Calculated properties

gaseous HfOF2⁻, doublet, anion of: difluorooxohafnium; ωB97X-D3(BJ); Hf-O distance 1.794 Å; Hf-F distance (center to ligand) 1.983 Å; F-Hf-F angle 112 degrees; F-Hf-O angle 112 degrees
InGaZnO4 in a low-density amorphous state at 5.24 g/cm³, O atom (bonded to 1 Ga and 2 Zn; 2.87 Å from the defect) at interstitial H (charge -1; as H on metal; nearest metals Zn at 1.6 Å, Zn at 1.8 Å, Zn at 3.3 Å, Ga at 3.4 Å and Ga at 3.7 Å); HSE06 on r2SCAN geometries (remark: such values missed their lab check; a learned potential made the glass; usually not the lowest form at this charge); quadrupole coupling C_Q of ¹⁷O 4.69 MHz
the gas-phase dissociation AlMe2(CF3)⁺ → AlMe(CF3) + CH3⁺; ωB97M-V//ωB97X-D3(BJ) (remark: not checked against measurements); dissociation energy at 0 K 4.00 eV
α-cristobalite SiO2(101) with 4.9 Q3 silanols (single Si-OH) per nm², reaction O-HfBr3* + H2O → O-HfBr2(OH)* + HBr (co-reactant's ligand exchange; following O-H* + HfBr4 → O-HfBr3* + HBr; the grafted Hf is bonded to one O and one OH of the surface), 1.63 nm² simulation cell; rev-vdW-DF2//r2SCAN+rVV10 (remark: not checked against measurements); adsorption energy before reaction (negative if bound) -0.91 eV; reaction energy (from the separated reactants to the separated products) 0.18 eV; reaction energy (from the separated reactants to the adsorbed products, before desorption) 0.02 eV; desorption energy of the gaseous product 0.16 eV
initial complex of WO2Cl2 with AlH3 on the gas-phase ligand-exchange pathway to WH(O)2Cl + AlH2Cl, singlet spin state; ωB97M-V//ωB97X-D3(BJ) (remark: not checked against measurements); enthalpy at 298 K relative to the separated reactants -136.2 kJ/mol
(Mg, Ti)-codoped w-GaN with Mg on 8.33% and Ti on 8.33% of cation sites, (0001) thin film under 0% biaxial strain, one quasirandom Ga40Mg4Ti4N48 supercell; LDA (remark: the same calculation in r2SCAN+rVV10 missed its lab check); optical permittivity perpendicular to c 5.96; optical permittivity along c 6.25
an isolated pair of neutral Ni and Sn atoms, lowest electronic state found, the interaction energy over the bare nuclei's repulsion; scalar-relativistic r2SCAN (remark: not checked against measurements); screening function (1.3 Å apart) 0.00243; screening function (1.4 Å apart) 0.00161; screening function (1.5 Å apart) 0.00103; screening function (1.6 Å apart) 0.000598; screening function (1.8 Å apart) 8.49e-05; screening function (2 Å apart) -0.000156
SiH3I(a) → SiH3(a) + I(a) on Si-terminated C54-TiSi2(111) with 15.4 atoms/nm² of predeposited Si, periodic surface cell of 1.36 square nanometres; RPBE//rev-vdW-DF2 (remark: not checked against measurements; the surface itself rearranges; the layer rearranges into a lower form than its reference; the layer is metastable); reaction energy (each species adsorbed separately) -1.40 eV
monoclinic (P21/c) Hf0.5Zr0.5O2 where Al and Gd occupy 6.25% and 6.25% of the cation sites and compensating vacancies occupy 3.12% of the O sites, fully relaxed, single Hf14Zr14Al2Gd2O62 SQS; LDA (remark: a more distorted form of the stress-free monoclinic phase is lower); mean static permittivity (at fixed strain) 18.8; lowest principal static permittivity (at fixed strain) 16.1; middle principal static permittivity (at fixed strain) 18.8; highest principal static permittivity (at fixed strain) 21.6
slab model of the antipolar orthorhombic Pbca Hf0.5Zr0.5O2 (211) surface (free-standing, 5 cation layers), indices based on a 10.0 × 5.2 × 5.1 Å unit cell, layered Hf/Zr ordering, bare surfaces; r2SCAN+rVV10 (remark: not checked against measurements); surface stress along the cell's 7.29 Å edge (positive if tensile) 3.79 N/m; surface stress perpendicular to the cell's 7.29 Å edge (positive if tensile) 3.84 N/m; magnitude of the shear surface stress along the cell's 7.29 Å edge 0.13 N/m
gas-phase dissociation SnMe3(CH2SiMe3)⁺ → SnMe2(CH2SiMe3) + CH3⁺; ωB97M-V//ωB97X-D3(BJ) (remark: not checked against measurements); dissociation energy at 0 K 4.44 eV
Mn2(CO)10 adsorption complex on clean Cu(111), 0.67 intact molecules per nm²; rev-vdW-DF2 (remark: the same calculation in r2SCAN+rVV10 missed its lab check; at best metastable, as a reacted form is lower in r2SCAN+rVV10); adsorption energy (negative if bound) -0.40 eV
h-boron nitride, nitrogen–boron divacancy, experimental lattice parameters, charge state -1, S = 1/2, approximately C_2v symmetry; r2SCAN on HSE06 geometries; net spin on all the B atoms 0.01 electrons; net spin on all the N atoms 0.99 electrons
SiCl2 adsorbed on bare Ru(0001), coverage 0.99 per nm², intact; rev-vdW-DF2 (remark: the same calculation in r2SCAN+rVV10 missed its lab check; at best metastable, as a reacted form is lower in r2SCAN+rVV10); adsorption energy (negative if bound) -3.36 eV
non-crystalline SiOCN with 11 atom % H (represented by Si40O40N18C10H14), reaction Si-N + H2O → Si-OH + H-N of one molecule with one Si-N bond, at a representative 1.73 Å Si–N bond, attacked Si coordinated by 2 O, 1 N and 1 C, leaving N by 3 Si at 116° and 118° to the bond; r2SCAN+rVV10 (remark: the glass is a bond-switching model); zero-point correction to the energy of the molecule beside the bond before it reacts (relative to the free gas and the empty glass) 0.07 eV
ferroelectric LiNbO3 (space group R3c), Ru on Nb's site; DD-RSH-CAM (remark: less sure for a partly filled d or f shell; a charge may not be stable); transition level above valence band (+2/+1) 1.91 eV; transition level below conduction band (+2/+1) 4.39 eV; transition level above valence band (+1/0) 2.06 eV; transition level below conduction band (+1/0) 4.24 eV
the aqueous cleavage of the Si-H bond of Si(OH)-H on an edge of a ten-atom cage cut from silicon and capped with H, as on a (100) face (a cluster model of silicon) by water, 3 further explicit waters, in pure water, associative path; ωB97M-V/C-PCM//B3LYP-D4 (remark: this method missed its lab check); Gibbs energy of the reactant complex relative to the separated reactants (25 °C) 14.7 kJ/mol; Gibbs energy of the intermediate relative to the separated reactants (adduct, 25 °C) 100.0 kJ/mol; Gibbs energy of the second transition state relative to the separated reactants (Si-H breaks and 2 H transfers, 25 °C) 121.3 kJ/mol; Gibbs energy of the product complex relative to the separated reactants (25 °C) -59.5 kJ/mol
antipolar orthorhombic (Pbca) ZrO2 with Fe on 18.8% of the cation sites and compensating vacancies on 4.69% of the O sites, stress-free, one quasi-random Zr26Fe6O61 cell; PBEsol (remark: not checked against measurements); energy relative to the polar Pca21 phase -9.9 meV per formula unit
gaseous MoF2Cl4, name: tetrachlorodifluoromolybdenum; binary-encounter-Bethe (BEB) theory on Hartree-Fock orbitals with an ωB97M-V threshold (remark: not checked against measurements; Hartree-Fock's electronic state may differ from DFT's); total electron-impact ionization cross section at 12 eV 0.0620 Å²; total electron-impact ionization cross section at 15 eV 1.06 Å²; total electron-impact ionization cross section at 20 eV 4.41 Å²; total electron-impact ionization cross section at 30 eV 9.89 Å²; total electron-impact ionization cross section at 50 eV 14.9 Å²; total electron-impact ionization cross section at 70 eV 16.3 Å²
surface reaction CHCHCCCHO_ads → CCCHO_ads + C2H2_ads over Mo(321); r2SCAN+rVV10//rev-vdW-DF2 (remark: the same calculation in rev-vdW-DF2 missed its lab check); activation barrier from the adsorbed reactant 0.53 eV
H-transfer step from adsorbed SiHF to the Rh(211) surface, SiHF* → SiF* + H*; r2SCAN+rVV10//rev-vdW-DF2 (remark: the same calculation in rev-vdW-DF2 missed its lab check; the slab's lower magnetic state isn't used); activation barrier from the adsorbed reactant 0.10 eV
gas-phase dissociative electron attachment e⁻ + SiCl2(OMe) → SiCl2 + OCH3⁻; ωB97M-V//ωB97X-D3(BJ) (remark: not checked against measurements); thermochemical threshold energy at 0 K 1.38 eV
(111)-oriented bixbyite In2O3 hydroxylated to 3.4 bridging OH per nm² and then covered with 0.6 adsorbed HF per nm², in-plane supercell area: 1.78 nm2; r2SCAN+rVV10; number of broken back bonds in the cell 0.0
cubic scandium trialuminide (space group #221), Nb substituting for Al at the (111) superlattice intrinsic stacking fault (SISF), one half-crystal displaced by 1/3[-1-12] relative to the other; r2SCAN; distance from Nb to its nearest atom (on the site nearest the fault plane) 2.793 Å; Bader charge of Nb (far from the fault) -0.39 e; distance from Nb to its nearest atom (far from the fault) 2.826 Å; relaxation volume (far from the fault) 7.2 Å³